A surface W atom (bonded to H and 10 W; level with the adsorbate-free surface's top heavy atom; one of 3 alike) beside reacted SiH2(NEt2)2 (split into C8H21N2Si (on W) and H (on W)) on pristine W(110) (θ = 0.67 nm⁻²) was studied in r2SCAN ΔSCF on r2SCAN+rVV10 geometries (remark: its lab check passed, but had no case like this; other products may be lower), where its core-level W 4f7/2 binding energy (from the Fermi level, calibrated to one measured line) equals 31.22 eV, its core-level W 4f7/2 binding-energy shift (relative to the substrate's own line) equals -0.17 eV, its initial-state part of the W 4f7/2 shift (relative to the substrate's own line) equals 0.02 eV and its final-state (screening) part of the W 4f7/2 shift (relative to the substrate's own line) equals -0.19 eV.